r2SCAN+rVV10 run on a shorted capacitor of polar (Pca21) Hf0.5Zr0.5O2 (001) between W(110) electrodes, 8 cation planes thick, ordered alloy, bcc W strained to fit the film, abrupt single-domain model, polarization counted from cubic fluorite, with Ta in place of the metal of the electrode's first plane at its top interface, polarized away from the top interface (remark: not checked against measurements) finished: modification-induced shift of the top electron barrier height relative to the unmodified interface = -0.19 eV
r2SCAN+rVV10 run on wurtzite Al0.67Sc0.33N(0001) capacitor with short-circuited Pt(111) electrodes, 8 cation planes, ordered alloy with zigzag chains of the minority cation, fcc Pt strained to the film, abrupt single-domain model, first metal plane of the top electrode replaced by W, polarization pointing toward the top interface (remark: not checked against measurements; an electrode reconstructed) finished: modification-induced shift of the top electron barrier height relative to the unmodified interface = -0.68 eV